Simulation summary

* YZnGa2 (P4/nmm): PET-OMAD-S (machine-learned potential) formation energy -0.40 eV/atom
* BaCuMnS3 (P21/m): SevenNet-0 (machine-learned potential) formation energy -0.98 eV/atom
* La$_4$AlSiNO$_8$ (P2$_1$/c): r²SCAN formation energy -3.38 eV/atom
* C6H17AsN2O5 (P-1): MACE-MPA-0+D3(BJ) (machine-learned potential) formation energy -0.61 eV/atom